Computed values

r2SCAN with semicore states run on a-InGaZnO₄ (cooling rate 3 K/ps), In atom (bonded to 5 O at 2.06 to 2.45 Å), quenched structure 4, no defects (remark: such values missed their lab check, which had only other elements; a learned potential made the glass) finished: ¹¹⁵In quadrupolar coupling constant C_Q = 310 MHz